Within r2SCAN meta-GGA, HfTi3CrN4 (space group Cm) is found to have an average distance d_avg from Ti to the 5 nearest atoms of 2.120 angstrom and an average distance d_avg from Hf to the 5 nearest atoms of 2.157 angstrom.
Within r2SCAN meta-GGA, CrTi2Hf2N4 (space group No. 8) is found to have an average distance d_avg from Ti to the 5 nearest atoms of 2.155 angstrom and an average distance d_avg from Hf to the 5 nearest atoms of 2.179 angstrom.